Formula	Space group	Case	Method	Work function φ [eV]
Gd-Rh-In compound GdRhIn<sub>2</sub>	Cmcm	(010) facet, Gd-terminated, with 2 In beneath	r2SCAN meta-GGA	3.29
Ba-Ca-Mg compound BaCa<sub>14</sub>Mg	Amm2	(001) facet, terminated by 4 Ca, with 4 Ca and BaCa<sub>2</sub>Mg beneath	r2SCAN meta-GGA	2.87